Calculated properties

1. Y₆Ni₂Pd in Immm, No. 71: r2SCAN meta-GGA DOS at the Fermi level 0.83 per eV per atom